DFT results

SevenNet-0+D3(BJ) (machine-learned potential) gives sodium lanthanum titanate [Amm2, orthorhombic] a volume of 11.7 Å³ per atom. DFT (r2SCAN) gives TaNbO5 [Pmc21] (-1.5% biaxial strain in the (010) plane) a volume of 16.8 Å³ per atom. DFT (r2SCAN) gives Nb3AsP2 [C2, monoclinic] (under biaxial strain of +1.6% in the (001) plane) a volume of 16.9 Å³ per atom. DFT (PBE) predicts that zinc monosulfide [P63mc, hexagonal] has a lattice constant a of 3.846 Å, a lattice constant c of 43.99 Å, a density of 4.019 g/cm³, a mean distance to the nearest neighbour of 2.356 Å, a shortest distance from S to its first shell of neighbours of 2.355 Å and a longest distance from S to its first shell of neighbours of 2.360 Å. Experimentally, ZnS (β, hexagonal 6mm, P63mc) has a density of 4.1 g/cm³ (single crystal).